compound, case, functional, remark, result
amorphous ternary oxide containing indium and gallium in a mole ratio of 1 to 2, "Ga atom (bonded to 4 O; 3.18 Å from the defect) at an O vacancy (charge 0; the missing O was bonded to 1 In and 2 Ga; nearest metals In at 1.6 Å, Ga at 1.7 Å, Ga at 2.4 Å, Ga at 3.2 Å and Ga at 3.7 Å)", HSE06 on r2SCAN geometries, such values missed their lab check; a learned potential made the glass, nuclear quadrupole coupling constant C_Q of ⁷¹Ga -11.4 MHz
"Ge(110), with one H on each top Ge atom, after adsorbing 26.5 O per nm²", 1.36 nm² cell, rev-vdW-DF2//r2SCAN+rVV10, "a rebuilt layer, which a real surface needn't reach; r2SCAN+rVV10 missed its lab check on level shifts", "modification-induced vacuum level shift, measured against the potential deep inside the slab 1.50 eV"
cubic Sc2O3, "aluminum-for-scandium substitution, Sc site in a shell of 6 O, mean radius 2.12 Å, charge states +1 and 0 with net moments of 1 μB and 0 μB respectively, the 0 state being metastable", HISS, such values missed their lab check, "photon energy of vertical emission on electron capture at charge +1, if radiative 3.84 eV; E_abs for hole photoemission to the valence band from q = +1 (vertical) 2.81 eV"
sapphire (Al2O3), "technetium-for-aluminum substitution, charge +2, spin 1, about C1 symmetry, nucleus: Tc with 6 O at 1.85 to 1.99 Å, part of the defect and with the most spin", DD-PBE0 on HSE06 geometries, -, local spin population from Voronoi analysis 1.571 electrons
Si(111) surface with each outermost Si atom capped by one Cl atom, "surface Si atom (bonded to 3 Si, and to C of the adsorbate; 2.0 Å below the adsorbate-free surface's top heavy atom) beside reacted AlMe2(OiPr) (split into C4H10AlClO (with Cl from the slab, with no bond to the surface) and CH3 (on Si)), at a coverage of 0.87/nm²", r2SCAN on r2SCAN+rVV10 geometries, other products may be lower, "ground-state QTAIM charge of Si 1.02 e; QTAIM charge of Si in the presence of the core hole, including the hole's charge -0.74 e"
(001)-oriented polar orthorhombic Hf0.5Zr0.5O2 (space group Pca2_1) between short-circuited (0001)-oriented hafnium electrodes, "tFE = 8 cation layers, ordered cations, hcp-Hf strained to the FE lattice, abrupt monodomain model, P vs. cubic fluorite", r2SCAN+rVV10, this method missed its lab check; the electrode is strained by up to 5.1%; includes any change in the interface's bonding, ΔΦB for electrons (P away from electrode − P toward electrode) -0.56 eV; λ_eff -0.041 angstrom
clean germanium (111) surface with a 2×2 array of adatoms, "neutral Sn atom on Ge's site, slab model with a 1.66 nm² lateral cell", r2SCAN+rVV10, this method missed its lab check, "adatom-site segregation energy from layer 6, negative if favorable -0.66 eV; segregation energy from the sixth atomic layer to the top atomic layer (a site that bears an adatom), negative if favourable -0.35 eV; layer-6-to-top-layer threefold-site segregation energy, negative if favourable -0.27 eV; segregation energy from the sixth atomic layer to the second atomic layer, negative if favourable -0.30 eV; segregation energy from the sixth atomic layer to the third atomic layer, negative if favourable -0.13 eV"
first intermediate in the aqueous cleavage of the Si-Si bond of Si(OH)3-Si(SiH3)2GeH3 (a cluster model of SiGe) by water, "3 further explicit waters, in pure water, associative path; at this point: adduct", B3LYP-D4/C-PCM, -, Si–Si_LG distance (LG: leaving group) 2.355 angstrom